{"formula": "HfN", "sg": "Fm-3m", "case": "at the lattice parameters of TiN", "xc": "WC", "near-Fermi-level density of states (DOS, window half-width ≈ 0.2 eV) [states/eV per atom]": 0.246, "mean magnitude of the group velocity on the Fermi surface [10⁵ m/s]": 12.80}
{"formula": "Fe3NiO4", "sg": "Pmmm", "xc": "DFT (PBEsol)", "near-Fermi-level density of states (DOS, window half-width ≈ 0.2 eV) [states/eV per atom]": 0.753, "spin polarization around the Fermi energy [%]": -80.60, "largest local spin magnetic moment μ_spin [Bohr magnetons]": 3.665}